Calculated properties

crystal  symmetry  system  functional  remark  result
the reaction CN* → C* + N* on Si-terminated ZrSi2(021) (axes c < a < b)  -  -  RPBE//rev-vdW-DF2  not checked against measurements  reaction energy (each species adsorbed separately) -0.61 eV
H2S/Mo(110), clean surface  -  not dissociated, surface concentration 0.89E14 cm-2  rev-vdW-DF2  the same calculation in r2SCAN+rVV10 missed its lab check; at best metastable, as a reacted form is lower in r2SCAN+rVV10  adsorption energy (negative if bound) -1.22 eV
gaseous TiCl(OH)2  -  name: chlorodihydroxotitanium  binary-encounter-Bethe (BEB) theory on Hartree-Fock orbitals with an ωB97M-V threshold  not checked against measurements; Hartree-Fock's electronic state may differ from DFT's  total electron-impact ionization cross section at 70 eV 9.81 Å²; total electron-impact ionization cross section at 100 eV 9.82 Å²; total electron-impact ionization cross section at 200 eV 8.17 Å²; total electron-impact ionization cross section at 500 eV 4.99 Å²; total electron-impact ionization cross section at 1000 eV 3.08 Å²
indium phosphide  -  W replacing In (WIn), charge state +1, 2 unpaired electrons  r²SCAN  -  displacement of W from the lattice site 0.01 Å
orthorhombic Sr-Sn compound SrSn4  Cmcm, no. 63  r2SCAN-relaxed structure, a < c < b  LAK + Boltzmann transport with a constant relaxation time  the same calculation in r2SCAN missed its lab check on Hall coefficients for a constant mean free path  ordinary weak-field Hall coefficient at 295 K (negative if electron-like) (field along a) 0.954 ×10⁻¹⁰ m³/C; ordinary weak-field Hall coefficient at 295 K (negative if electron-like) (field along b) 1.54 ×10⁻¹⁰ m³/C; ordinary weak-field Hall coefficient at 295 K (negative if electron-like) (field along c) -0.710 ×10⁻¹⁰ m³/C; ordinary weak-field Hall coefficient at 295 K (negative if electron-like) (averaged over directions) 0.594 ×10⁻¹⁰ m³/C
zinc-blende Si0.5Ge0.5  F-43m, no. 216  Co replacing Si (CoSi), ordered compound, not a random alloy, M_tot(q = -1) = 2 μB, M_tot(q = -2) = 3 μB  r²SCAN + one-dimensional multiphonon theory with HSE06 coupling  other routes probably dominate; such values missed their lab check badly, and real capture can be far faster  direct multiphonon capture cross-section at 300 K (electron capture at charge -1) 1.2e-17 cm²
AlN(10-10), with one NH2 on each top Al and one H on each top N  -  band of the skeletal bend at N bonded to two C and Hf (mixed with the rock of CH3 bonded to C; antisymmetric Hf-N stretch of N bonded to two C and Hf; one mode per cell) at the reacting site after the step N-H* + Hf(NEtMe)4 → N-Hf(NEtMe)3* + HNEtMe, 0.9 nm² cell  GGA-PBEsol  not checked against measurements; the product may have lower forms  infrared intensity (per cell, field normal to the surface) 0.9 km/mol
cubic aluminum phosphide  F-43m, no. 216  Ca on Al's site at the intrinsic stacking fault on (111), -1 charge state, referenced to the corresponding bulk site on the energetically favored side of the polar fault  HSE06 on r²SCAN geometries (VASP)  not checked against measurements; uncertain by about 0.005 eV from the potential step across the fault  site energy (0.4 Å from the fault's middle towards the cation face, in hexagonal stacking) -0.130 eV; site energy (2.8 Å from the fault's middle towards the anion face, in hexagonal stacking) -0.040 eV
amorphous TiO2 with 4.1 OH/nm²  -  MoCl5 adsorbed on a full inhibitor layer of (dimethylamino)trimethylsilane (bound by SiMe3(NMe2) + H* → SiC3H9* + C2H7N; 3.4 per nm²), 10 Pa gas pressure, 1.46 nm² cell  transition-state theory on rev-vdW-DF2//r²SCAN+rVV10  not checked against measurements; one patch of a glass that a learned potential made; with estimated vibrations  log10 of the equilibrium fractional coverage by the intact molecule, ignoring reactions (400 °C) -9.8
first transition state in the aqueous cleavage of the Zn-O bond of Zn(OH)(H2O)2-OGa(OH)2(H2O) (a cluster model of an oxide of In, Ga, Zn or Sn, such as IGZO or ITO) by H2O2 (keeping its O-O bond)  -  3 further explicit waters, etchant at 1 mol/L, a path on which the metal first binds the new group; at this point: Zn-O forms and 2 H transfers  B3LYP-D4/C-PCM  -  Zn-O distance (bond to the leaving group) 2.006 Å; magnitude of the imaginary frequency 582 cm-1; Zn-O distance (forming bond) 2.230 Å; angle between the forming bond and the bond to the leaving group 87 degrees
RhF3 adsorbed on the Rh(111) surface  -  -  optB88-vdW//rev-vdW-DF2  the same calculation in rev-vdW-DF2 missed its lab check on binding energies; some starts fell apart, so it may be short-lived  harmonic free energy of adsorption at 10 Pa (200 °C) -2.36 eV; harmonic free energy of adsorption at 10 Pa (300 °C) -2.08 eV; harmonic free energy of adsorption at 10 Pa (400 °C) -1.81 eV
gaseous chlorine monofluoride (ClF)  -  F atom (bonded to Cl), free molecule  r²SCAN ΔSCF on r²SCAN+rVV10 geometries  -  core-level F 1s binding energy (from the vacuum level, calibrated to one measured line) 694.48 eV; core-level F 1s binding-energy shift (relative to F bonded to H in gaseous HF) 0.17 eV; initial-state part of the F 1s shift (relative to F bonded to H in gaseous HF) 1.82 eV; final-state (screening) part of the F 1s shift (relative to F bonded to H in gaseous HF) -1.65 eV